Computed values

Cd2SeS (space group P-4m2), +1% uniaxial strain along [100]; PBEsol; lowest optical phonon at the zone centre (negative if imaginary): 47.24 cm⁻¹
TaNbP2 (space group Imm2), -2.4% biaxial strain in the (010) plane; PBE; lowest optical phonon at the zone centre (negative if imaginary): 166.4 cm⁻¹
LiRuN (space group P63mc), +1.6% biaxial strain in the (0001) plane; PBE; lowest optical phonon at the zone centre (negative if imaginary): 50.94 cm⁻¹
C3Si (space group P-4m2, #115), +1% biaxial strain in the (001) plane; RPBE; lowest optical phonon at the zone centre (negative if imaginary): 471.9 cm⁻¹; mean electronic relative permittivity: 7.192